First-principles data

We ran PBEsol+DMFT on orthorhombic AlNi2Ba2 (Immm) and found that its largest local d moment surviving at long times in the paramagnet is 0.078 μB, its largest instantaneous d-shell magnetic moment is 0.909 μB and its quasiparticle mass renormalisation is 1.231.
When Ti4NbCo5 (P4/mmm) is calculated with PBEsol+DMFT, the largest local d moment surviving at long times in the paramagnet is 0.428 μB, the largest instantaneous d-shell magnetic moment is 1.750 μB and the quasiparticle mass renormalisation is 1.498.
We ran PBEsol+DMFT on Fe3Si (Fm-3m) (-1.2% uniaxial strain along [001]) and found that its largest local d moment surviving at long times in the paramagnet is 2.285 μB and its largest instantaneous d-shell magnetic moment is 2.567 μB.
We ran PBEsol+DMFT on tetragonal GaCu2Fe (P4/mmm) and found that its largest local d moment surviving at long times in the paramagnet is 1.487 μB, its largest instantaneous d-shell magnetic moment is 2.122 μB and its quasiparticle mass renormalisation is 4.155.
When orthorhombic MoAs2 (molybdenum diarsenide) (Cmc21) (+2% biaxial strain in (001), no Poisson relaxation) is calculated with PBEsol+DMFT, the largest local d moment surviving at long times in the paramagnet is 0.096 μB, the largest instantaneous d-shell magnetic moment is 1.748 μB and the quasiparticle mass renormalisation is 1.128.
We ran PBEsol+DMFT on cubic PdMn2Cr (Fm-3m) and found that its largest local d moment surviving at long times in the paramagnet is 4.281 μB and its largest instantaneous d-shell magnetic moment is 4.378 μB.
We ran PBEsol+DMFT on orthorhombic Li3Pt4Mn (Pmmm) and found that its largest local d moment surviving at long times in the paramagnet is 3.956 μB and its largest instantaneous d-shell magnetic moment is 4.054 μB.
When orthorhombic Cu2SrO3 (Cmmm) is calculated with PBEsol+DMFT, the largest local d moment surviving at long times in the paramagnet is 0.796 μB and the largest instantaneous d-shell magnetic moment is 0.921 μB.
When orthorhombic CoScGeC (Pmc21) is calculated with PBEsol+DMFT, the largest local d moment surviving at long times in the paramagnet is 0.168 μB, the largest instantaneous d-shell magnetic moment is 1.418 μB and the quasiparticle mass renormalisation is 1.206.
When orthorhombic Ni2FeB (Pnma) (under biaxial strain of +0.5% in the (001) plane) is calculated with PBEsol+DMFT, the largest local d moment surviving at long times in the paramagnet is 1.809 μB and the largest instantaneous d-shell magnetic moment is 2.333 μB.
We ran PBEsol+DMFT on tetragonal AlNi6Mn (P4/mmm) and found that its largest local d moment surviving at long times in the paramagnet is 3.400 μB and its largest instantaneous d-shell magnetic moment is 3.598 μB.
When cubic InPd3 (Pm-3m) (+1.6% axial strain along [111] at fixed cross-section) is calculated with PBEsol+DMFT, the largest local d moment surviving at long times in the paramagnet is 0.032 μB, the largest instantaneous d-shell magnetic moment is 0.672 μB and the quasiparticle mass renormalisation is 1.055.